Calculated properties

Compound; Case; Theory; Remark; Transition level above valence band of Si (+1/0) [eV]
Si(110)/SiO2 interface; Si dangling bond (backed by three Si, a centre of the Pb family) near the interface, 0.9 Å on the silicon side of interface no. 2; TASK; "one site in one model; one charge is only metastable; the same calculation in HSE06 failed its lab check"; -0.10